DFT results

With SG4, we obtain for the (100) surface plane of tetragonal Ag₂RhZr in I4/mmm, no. 139 (slab thickness = 5.7 Å) an E_vac − E_F of 4.3 eV.

With DFT (PBEsol), we obtain for the (10-10) surface of Ba2Ag in P-3m1 (4.1 Å film) an E_vac − E_F of 2.4 eV.

Calculations on the (101) surface plane of tetragonal NiRu₄Y₅ in P4/mmm, no. 123 (slab thickness = 6.6 Å) with DFT (PBEsol) yield an E_vac − E_F of 3.5 eV.

Calculations on the (101) surface plane of tetragonal Ge₂Y₃ in P4/mbm, no. 127 (slab thickness = 3.7 Å) with DFT (r2SCAN) yield an E_vac − E_F of 3.0 eV.